When a P atom occupying a Se lattice site (site 2 of 5) in a sheet of W2Mo3Se10 (1 out of 20) is calculated with r2SCAN, the EA is 5.28 eV.

We ran BLYP on a neutral native Bi interstitial in NaGeBiTe3 in P3m1, trigonal (relative to the pure elements, supercell of 24 atoms) (remark: doubtful: it includes the strain energy of another functional's geometry) and found that its formation enthalpy is 3.70 eV.

When a neutral Pt-site vacancy (site 4 of 4) in ZrTi2Pt9 in P4/mmm, tetragonal (relative to the pure elements, supercell of 24 atoms) is calculated with r2SCAN, the formation enthalpy is 1.91 eV.

When a neutral Cd-on-Cr antisite defect in CdCrF6 in R-3, rhombohedral (relative to the pure elements, supercell of 32 atoms) is calculated with r2SCAN, the formation enthalpy is 7.05 eV.

We ran r2SCAN+rVV10 on a Se atom occupying a Te lattice site in Ga2S2Te in I41md, tetragonal (1 out of 6) and found that its ΔE_sub is -0.34 eV.

We ran PBEsol on a (110) film of Fe4PtNi (about 8 Å thick (on the ordered crystal's own axes), with Cu for the outermost Fe) and found that its net magnetization is 1.07 Bohr magnetons per atom.

When HfZrMnSi2 in C2/m, monoclinic is calculated with PET-OMat-S (machine-learned potential), the polycrystalline shear modulus in the Voigt-Reuss-Hill approximation is 85.56 GPa, the Young's modulus E in the Hill approximation is 216.4 GPa, the Poisson's ratio from the Hill-averaged bulk and shear moduli is 0.265, the longitudinal acoustic velocity (polycrystalline average) is 5.838 km s⁻¹, the transverse elastic wave velocity in the polycrystal is 3.302 km s⁻¹ and the Debye temperature Θ_D from the average sound velocity is 432.8 K.

We ran r2SCAN on a Zn atom occupying a Si lattice site in HfNi2Si2 in I4/mmm, tetragonal (1 out of 10) and found that its a is 3.731 angstrom, its unit-cell parameter c is 9.649 angstrom, its average distance from the dopant site to its 5 nearest neighbors is 2.331 angstrom and its lattice volume change on a per-atom basis is 0.669 %.